Calculated properties

r2SCAN meta-GGA run on amorphous oxide of In and Ga in the atomic ratio 2:1, O atom (bonded to 2 In and 1 Ga; 2.71 Å from the defect) at an O vacancy (charge 0; the missing O was bonded to 4 In; nearest metals In at 1.7 Å, In at 1.9 Å, In at 2.3 Å, In at 2.4 Å and Ga at 3.5 Å) (remark: such values missed their lab check; a learned potential made the glass; it may ionize in a larger cell) finished: C_Q(¹⁷O) = 5.22 MHz, EFG tensor asymmetry = 0.49
DFT-LDA run on N-doped antipolar Pbca Hf0.5Zr0.5O2 (3.12% of anion sites) with charge-compensating vacancies on 1.56% of the O sites, in-plane cell vectors of the polar phase's (111) plane scaled by 0% biaxial strain, own orientation of lowest energy, one special quasi-random Hf16Zr16O61N2 cell (remark: not checked against measurements) finished: total energy relative to the ferroelectric orthorhombic (Pca2_1) film = -11.3 meV per formula unit
r2SCAN + transition-state theory with a kT/h prefactor run on O vacancy near the interface of Al2O3 on cation-terminated In0.5Ga0.5As(001), 2.0 Å into the amorphous Al2O3 from interface 1, the upper cation-terminated (001) face of In0.5Ga0.5As against Al2O3, total charge 0, reaction: the O vacancy + H2 → 2 H on its cations (remark: one path at one site in one model; not checked against measurements) finished: log10(k_f/s⁻¹) with zero-point energy correction at 125 °C = 4.2, log10(k_f/s⁻¹) with zero-point energy correction at 400 °C = 8.0, log10 of the reverse-reaction rate per second with zero-point vibrational energy correction, 125 °C = -9.2, log10 of the reverse-reaction rate per second with zero-point vibrational energy correction, 400 °C = 0.1
DD-PBE0 on HSE06 geometries run on monoclinic ZrO2 in P21/c, C on O's site next to Ti on Zr's site, charge -1, spin 1/2, on the O site with 4 Zr at a mean 2.21 Å, about C1 symmetry, nucleus: Zr with 6 O at 2.04 to 2.30 Å and 1 C at 2.35 Å, 2.35 Å from the atom with the most spin (remark: this charge is never the stable one) finished: atomic spin population (Voronoi partitioning) = 0.083 electrons
r2SCAN on r2SCAN+rVV10 geometries run on amorphous SiOₓ with x = 1.5 (modelled as Si44O66), reaction Si-O + NH3 → Si-NH2 + H-O of one molecule with one Si-O bond, at one 1.61 Å bond picked as typical, with the attacked Si bonded to 4 O, and the leaving O to 2 Si at an angle of 165° to the bond (remark: barely checked against measurements; the glass is a bond-switching model; other bonds change too; probably about 0.2 eV too low, to judge by coupled cluster on molecules; includes the molecule's move from another atom, where it may react more easily) finished: activation barrier ΔE‡ referenced to the molecule's most stable precursor state at the bond = 2.60 eV
HSE06 hybrid DFT run on 4H-carborundum in No. 186, (Mg(Si)–O(i)) defect complex, 4H polytype, charge -1, spin 1/2, on the quasi-cubic site of Si, about Cs symmetry, nucleus: C with 4 Si at 1.86 to 1.90 Å, 2.83 Å from the atom with the most spin, mean of 2 alike finished: ¹³C Fermi contact term a = 20.8 MHz, ¹³C anisotropic hyperfine parameter b (A∥ = a + 2b) = 3.94 MHz, atomic spin population (Voronoi partitioning) = 0.036 electrons, integrated s spin density inside the atomic PAW sphere = 0.004 electrons, PAW-sphere p spin population of the atom = 0.019 electrons
HSE06 hybrid DFT run on Zn4SeS3 in P-43m, Mo on Zn's site, an ordered alloy finished: ZPL (h⁺ capture at q = 0) = 1.77 eV, structural relaxation energy after a defect of charge 0 captures a hole = 0.35 eV, average phonon energy for hole capture in charge state 0 = 31 meV, Huang–Rhys factor (lower bound) for hole capture in the 0 charge state = 11.2, classical hole capture barrier from the configuration coordinate diagram (initial charge 0) = 1.44 eV, vertical emission energy for radiative hole capture by the 0 state = 1.42 eV
rev-vdW-DF2 run on reaction Ni(EtCp)2(g) + 5 CH3CH(CH3)OH(g) → Ni(s) + 5 CH3C(CH3)O(g) + 7 C2H4(g) (remark: this method missed its lab check, putting depositions too far uphill) finished: ΔE_elec of reaction = 5.03 eV, Gibbs reaction energy at 200 °C, all gases at 1 bar each = -0.75 eV, Gibbs reaction energy at 300 °C, all gases at 1 bar each = -1.80 eV, Gibbs reaction energy at 400 °C, all gases at 1 bar each = -2.85 eV
r2SCAN meta-GGA run on amorphous oxide of Ga and Zn in the atomic ratio 1:2, Zn atom (bonded to 4 O; 3.54 Å from the defect) at interstitial H (charge -1; as a hydroxyl; nearest metals Zn at 2.3 Å, Zn at 2.4 Å, Zn at 2.6 Å, Zn at 2.7 Å and Ga at 3.0 Å) (remark: such values missed their lab check; a learned potential made the glass; metals trap two of the electrons, and in HSE06 such forms are almost never as stable as charge +1; includes a lasting rearrangement of the glass) finished: zinc-67 quadrupolar coupling C_Q = 23.2 MHz, EFG tensor asymmetry = 0.67
DD-RSH-CAM run on YAl3N4 in Cm, Re on Al's site, an ordered alloy, on the 2a site with 4 N neighbours at a mean 1.96 Å (remark: spin-orbit coupling matters here, and is left out; less sure for a partly filled d or f shell; a charge may not be stable) finished: (-1/-2) level relative to the valence band maximum = 4.10 eV, (-1/-2) level's depth below the conduction band minimum = 0.16 eV
DFT (PBEsol) run on charge-compensated Gd/Si co-doped polar orthorhombic Hf0.5Zr0.5O2 (Pca2_1) with Gd on 12.5% and Si on 6.25% of cation sites and vacancies on 3.12% of O sites, zero pressure, one Hf13Zr13Gd4Si2O62 SQS (remark: not checked against measurements; a more distorted form of the stress-free polar phase is lower) finished: Hill average of the bulk modulus, K_H = 182 GPa, G_H = 81 GPa
HSE06 hybrid DFT run on an O vacancy with added S near the interface of amorphous La2O3 on amorphous SiO2, 0.5 Å into the amorphous La2O3 from interface 1 (remark: one site in one model; its depth differs with its charge) finished: M_tot (spin) for charge state -1 = 1 Bohr magnetons, shortest interatomic distance from the S atom to a bonded neighbour, La, charge state -1 = 2.831 Å, IAO-based partial atomic charge on S at total charge -1 = -0.65 e, maximum on-site spin moment from Hirshfeld partitioning, on Si, charge state -1 = 0.66 Bohr magnetons
r2SCAN meta-GGA run on orthorhombic molybdenum hemicarbide (Mo2C) in No. 60, vacancy-mediated In diffusion, replacing molybdenum, paired with a molybdenum vacancy, with a < c < b finished: Q_Bader(In), lowest-energy state = 0.69 e, local magnetic moment on In in the most stable configuration = 0 Bohr magnetons, ground-state relaxation volume = -0.6 Å^3, shortest In–C interatomic distance in the most stable configuration = 2.64 Å, shortest In–Mo interatomic distance in the most stable configuration = 2.68 Å
HSE06 hybrid DFT run on ordered Hf0.5Zr0.5O2 in No. 2, Ce(Hf), alloy with an ordered atomic arrangement (remark: this charge state isn't settled) finished: distance between Ce and its nearest neighbor O in the +2 charge state = 2.11 Å, distance of the Ce atom from the lattice site, charge +2 = 0.14 Å
rev-vdW-DF2 run on Ta(NtBu)(NEt2)3 adsorbed on bare Pd(111), 0.61 intact molecules per nm² (remark: the same calculation in r2SCAN+rVV10 missed its lab check) finished: ΔE_ads (negative means binding) = -2.30 eV
DD-PBE0 on HSE06 geometries run on cubic magnesium monoxide (MgO) in No. 225, (N(O)–V(O)) defect complex, charge 0, spin 1/2, about C2v symmetry, nucleus: Mg with 5 O at 2.02 to 2.10 Å, 3.12 Å from the atom with the most spin, mean of 2 alike (remark: the isotropic part lacks core polarization) finished: ²⁵Mg Fermi contact term a_iso = -12.0 MHz, axial component b of the ²⁵Mg hyperfine tensor (A_∥ = A_iso + 2b) = -1.42 MHz